[r²SCAN+rVV10] HfI4 adsorbed on Ru(0001), with a full layer of H in fcc hollows, coverage 0.99 per nm², intact (remark: not checked against measurements): adsorption energy (negative if bound) = -0.71 eV
[DD-r²SCAN] diamond cubic Si (space group Fd-3m), Au on Si's site next to C on Si's site, net spin 0 μB at charge +1 and 1 μB at charge 0: (1+/0) charge transition level above the VBM = 0.24 eV, (1+/0) charge transition level below the CBM = 0.91 eV
[hybrid DFT (HSE06)] low quartz (SiO2), (As_{Si}–Vac_{O}) defect complex, net spin 1 μB at charge +2 and 0 μB at charge +1, in a metastable form at charge +1 (remark: it has rearranged away from the named sites; an unsure charge correction; such energies were too low in their lab check): vertical transition energy for radiative electron capture, initial charge state +2 = 5.42 eV, vertical optical ionization energy, hole to the valence band, initial charge state +2 = 2.40 eV
[DFT (r2SCAN)] InGaZnO4 (space group P2/m), N on O's site next to a vacancy of O, Ga and Zn ordered in rows, charge -1, C1 symmetry, atom: the defect's N, with 2 Ga and 2 Zn as neighbours: largest wavenumber from the one-atom partial Hessian (rest of the lattice frozen) = 715 cm⁻¹, Einstein wavenumber along the intermediate principal axis (all other atoms fixed) = 614 cm⁻¹, Einstein wavenumber along the softest principal axis (all other atoms fixed) = 484 cm⁻¹